DFT results

formula  space group  functional  electron-phonon coupling λ
SrPtTl<sub>2</sub>  Cmcm  linear response in PBEsol  0.51
CaLa<sub>3</sub>H<sub>2</sub>  R-3m  linear response in PBEsol  0.97
NaPd2H2  I4/mmm  linear response in r2SCAN  0.63
Ba<sub>2</sub>CuS<sub>2</sub>Br<sub>2</sub>  I4/mmm  linear response in PBEsol  0.30
PtTe  R-3m  linear response in PBEsol  0.46
SrCuSi<sub>3</sub>  I4mm  linear response in PBEsol  0.33
SrPdGe<sub>3</sub>  I4mm  linear response in r2SCAN  0.52
Sc3SnN  Pm-3m  linear response in PBEsol  0.36
ThAs  Fm-3m  linear response in PBEsol  0.33
PdAgH<sub>2</sub>  R-3m  linear response in PBEsol  0.45
ThAu2  P6/mmm  linear response in PBEsol  0.34
LaAl<sub>2</sub>Ge<sub>2</sub>  P-3m1  linear response in r2SCAN  0.38